Calculated properties

BaPd2In5 (Immm, no. 71) / r2SCAN / mean Ba Bader volume 28.5 Å3 / mean Pd Bader volume 23.4 Å3 / mean In Bader volume 24.1 Å3
La2MnGa6 (Fm-3m, no. 225) / r2SCAN / mean La Bader volume 22.3 Å3 / mean Mn Bader volume 14.9 Å3 / mean Ga Bader volume 20.7 Å3
SrLaAgSi3 (Fmmm, no. 69) / r2SCAN / mean Sr Bader volume 18.9 Å3 / mean La Bader volume 23.9 Å3 / mean Ag Bader volume 24.3 Å3 / mean Si Bader volume 24.1 Å3
Ba2HTeF (I-4m2, no. 119) / r²SCAN+rVV10 / mean Ba Bader volume 26.7 Å3 / mean H Bader volume 13.0 Å3 / mean Te Bader volume 49.8 Å3 / mean F Bader volume 15.4 Å3
Y2Ni3Sn5 (Cmc21, no. 36) / r2SCAN / mean Y Bader volume 15.9 Å3 / mean Ni Bader volume 16.6 Å3 / mean Sn Bader volume 23.7 Å3
La6P2NTe3 (C2/m) / r²SCAN+rVV10 / mean La Bader volume 23.2 Å3 / mean P Bader volume 31.7 Å3 / mean N Bader volume 20.0 Å3 / mean Te Bader volume 40.4 Å3
KTi8O16 (P-1, no. 2) / r²SCAN+U / mean K Bader volume 21.0 Å3 / mean Ti Bader volume 7.0 Å3 / mean O Bader volume 13.9 Å3
C16H14O4S2 (P-1) / r²SCAN+rVV10 / mean C Bader volume 9.8 Å3 / mean H Bader volume 6.2 Å3 / mean O Bader volume 16.3 Å3 / mean S Bader volume 24.5 Å3
Y2Se3 (C2/m, no. 12) / r²SCAN+rVV10 / mean Y Bader volume 15.1 Å3 / mean Se Bader volume 37.2 Å3
SrRhIr2Ga4 (R-3m, no. 166) / r2SCAN / mean Sr Bader volume 19.7 Å3 / mean Rh Bader volume 15.5 Å3 / mean Ir Bader volume 23.9 Å3 / mean Ga Bader volume 14.7 Å3
W2Ru5AlB2 (P4/mbm, no. 127) / r2SCAN / mean W Bader volume 13.9 Å3 / mean Ru Bader volume 15.6 Å3 / mean Al Bader volume 4.7 Å3 / mean B Bader volume 6.5 Å3
Ba8IrAu2 (C2/m, no. 12) / r²SCAN+rVV10 / mean Ba Bader volume 50.9 Å3 / mean Ir Bader volume 43.6 Å3 / mean Au Bader volume 47.2 Å3
Mg3Fe3O8 (R-3m, no. 166) / r²SCAN+U / mean Mg Bader volume 4.4 Å3 / mean Fe Bader volume 8.7 Å3 / mean O Bader volume 13.3 Å3
Sr2Rh3Sb4 (Fmmm, no. 69) / r2SCAN / mean Sr Bader volume 19.4 Å3 / mean Rh Bader volume 21.2 Å3 / mean Sb Bader volume 28.6 Å3
Ca2YPaN4 (P2/m, no. 10) / r2SCAN / mean Ca Bader volume 12.5 Å3 / mean Y Bader volume 13.1 Å3 / mean Pa Bader volume 16.6 Å3 / mean N Bader volume 16.7 Å3
Hf3TiIr12 (P4/mmm, no. 123) / r2SCAN / mean Hf Bader volume 10.8 Å3 / mean Ti Bader volume 8.4 Å3 / mean Ir Bader volume 16.7 Å3